Y2CdCu3 (space group P4mm, #99); mBEEF (remark: doubtful: it includes the strain energy of another functional's geometry); heat of formation -0.22 eV per atom
HfRuGa5 (space group P4/mmm, #123); PET-OMat-S (machine-learned potential); heat of formation -0.36 eV per atom
RbK2H2F (space group I4/mmm); DFT-LDA; heat of formation -1.09 eV per atom
RuW2C2N (space group Amm2, #38); r²SCAN; heat of formation -0.04 eV per atom